Computed values

## Na$_2$CdO$_2$ in Pbcn, ion: Na, by: vacancy, directions: 1
a learned potential (on structures that it relaxed and DFT didn't) results
Na vacancy migration barrier along the lowest-energy path (machine-learning potential): 0.17 eV

## sodium zinc orthosilicate in Pc, ion: Na, by: vacancy, directions: 1
a learned potential (on structures that it relaxed and DFT didn't) results
Na vacancy migration barrier along the lowest-energy path (machine-learning potential): 0.34 eV